We ran TASK on H interstitial near the interface of SiO2 on the (0001) and (000-1) faces of 4H-SiC, model 3 (depth 4.9 Å into 4H-SiC measured from interface 1, the (0001) Si face of 4H-SiC facing SiO2, 1 C and 1 Si bonding partners at charge +1, 3 Si at charge -1) (remark: one site in one model; a metastable level in HSE06; the same calculation in HSE06 missed its lab check) and found that its ε(+1/0) − E_VBM, 4H-SiC is 2.30 eV and its ε(0/-1) − E_VBM, 4H-SiC is 0.76 eV.